First-principles data

DFT-r2SCAN run on orthorhombic Y3Ge5 finished: density = 6.08 g cm⁻³, signed distance to the hull of all other phases (positive above) = -15 meV/atom, cohesive energy Ec = 4.74 eV per atom, density of states at the Fermi level = 0.35 per eV per atom
r²SCAN+U run on LiCr2SbO6 (space group R3, No. 146) finished: calculated band gap = 2.7 eV
derived from a calculation of effective masses (r²SCAN on HSE06+D3's structure, without spin-orbit coupling) run on LuSeBr (space group Pmmn, No. 59) finished: mean intralayer effective mass of holes with the r²SCAN functional = 0.46 m_0
r²SCAN+rVV10 run on Ga3Al (space group Cm, No. 8), wavelength: 633, thickness: 10 finished: smallest eigenvalue of the plasma frequency tensor = 2.18 eV, reflectance at 633 nm = 64 %, LSPR quality factor −ε′/ε″ (λ = 633 nm) = 0.00, CIELAB lightness = 87, a* (redness/greenness) = -3, b* = -6
optB86b-vdW run on RuBr2F (space group Immm, No. 71) (remark: the magnetic order is undecided) finished: total magnetic moment per atom = 0.2 μ_B/atom
r²SCAN+rVV10 run on BaBi (space group P4/mmm, No. 123) finished: enthalpy of formation = -1.0 eV per atom
rev-vdW-DF2 run on As2Se3 (space group R-3m, No. 166) finished: density = 5.54 g cm⁻³, signed distance to the hull of all other phases (positive above) = -31 meV/atom; vs observed: As2Se3 (amorphous): density = 4.56 g/cm³
derived from harmonic phonons (r²SCAN+U, with PBEsol+U's Born charges) run on KCo4(PO4)3 (space group Pnnm, No. 58) finished: volumetric specific heat at 298 K from r2SCAN+U harmonic phonons = 2.33 MJ/(m³·K)
DFT-PBEsol run on TaNb (space group Cmme, No. 67) finished: clean-limit coherence length = 30 nm, twice the first moment of the Eliashberg function α²F(ω) = 274 meV², superconducting gap variation over the Fermi surface = 23 %, clean-limit London penetration depth = 34 nm, logarithmic average phonon frequency ω_log = 13.1 meV
optB86b-vdW run on CsHgSb (space group P4/nmm) finished: average volume per atom = 37 Å^3/atom
DFT-PBE run on VPtAl (space group F-43m, No. 216) finished: average volume per atom = 17 Å^3/atom
DFT-HSE06 run on SrAc2S2F4 (space group I4/mmm) finished: calculated band gap = 3.1 eV